DFT results

According to DFT-r2SCAN, an O atom (bonded to 2 In and 1 Ga; 3.06 Å from the defect) at an O vacancy holding two H (charge +2; as one H on metal and a hydroxyl; the missing O was bonded to 2 In, 1 Ga and 1 Zn; nearest metals In at 2.0 Å, Zn at 2.1 Å, Ga at 2.3 Å, In at 2.8 Å and Zn at 3.2 Å) in a-InGaZnO₄ (remark: not checked against measurements; a learned potential made the glass; without the cell's charged background, about 0.2 eV higher per unit of positive charge; with the core hole its sign may differ) has an initial-state O 1s core-level shift (CLS) from the mean O binding energy in the defect-free film of 0.14 eV and a defect-induced initial-state shift in the O 1s binding energy of the same atom of 0.13 eV.